DFT results

## (3 NH₂ + 1 NH₃) per 4 top Al atoms on AlN(0001), reaction N-H* + Ru(dmpd)2 → N-Ru(dmpd)* + Hdmpd (Ru(dmpd)2 = bis(2,4-dimethylpentadienyl)ruthenium), supercell area 1.00 nm², p_gas = 10 Pa
transition-state theory on rev-vdW-DF2//r2SCAN+rVV10 results
remark: this method missed its lab check on sticking probabilities; a lower path may exist; an upper limit; the polar slab has an unscreened field
log10 of the net turnover frequency in s⁻¹ at 150 °C, neglecting competing reactions: -25.3
log10 of the net turnover frequency in s⁻¹ at 250 °C, neglecting competing reactions: -20.7
log10 of the net turnover frequency in s⁻¹ at 350 °C, neglecting competing reactions: -17.5
log10 of the net turnover frequency in s⁻¹ at 450 °C, neglecting competing reactions: -15.1

## a-SiO₂ with a surface OH coverage of 4.1 per nm², reaction O-H* + Ru(dmpd)2 → O-Ru(dmpd)* + Hdmpd (Ru(dmpd)2 = bis(2,4-dimethylpentadienyl)ruthenium) at a full inhibitor layer of acetic acid (bound by AcOH + OH* → C2H3O2* + H2O; 3.4 per nm²), less one molecule per cell,, in-plane cell area 1.45 nm²
r2SCAN+rVV10 results
remark: a spectator ligand has slipped on or left its metal; an unconfirmed saddle; one patch of a glass that a learned potential made; the slab has a lower form
d(H–C) of the reacting pair at the TS: 1.41 angstrom
d(Ru–O) of the reacting pair at the TS: 2.30 angstrom
d(O–H) of the reacting pair at the TS: 1.31 angstrom
reacting Ru-C distance at the transition state, shortest of 5: 2.09 angstrom
rTS(Ru–C), longest of 5 reacting contacts: 2.33 angstrom

## CH₂C(C)CH adsorbed on Ru(0001) with a precoverage of 3.9 CN nm⁻², slab cell with a surface area of 1.02 nm²
rev-vdW-DF2 results
smallest bond length between C of the adsorbate and Ru of the surface: 1.94 angstrom
longest intra-adsorbate C-C bond length: 1.49 angstrom
max. C-H bond length (adsorbate): 1.10 angstrom

## amorphous In-Ga oxide (In:Ga = 1:2), O vacancy (charge +1; the missing O was bonded to 2 Ga; nearest metals Ga at 1.7 Å, Ga at 1.9 Å, Ga at 2.6 Å, In at 3.3 Å and In at 3.6 Å)
HSE06 on r2SCAN geometries results
remark: not checked against measurements; a learned potential made the glass; this form is never the stable one in HSE06
second-moment width √M2 of the full In, Ga and H ESR hyperfine envelope: 55.4 mT
RMS field spread σB of the whole In, Ga and H EPR hyperfine pattern about its center of gravity (largest single-nucleus contribution excluded): 29.6 mT
normalized participation ratio of the spin density (~180-atom cell): 0.039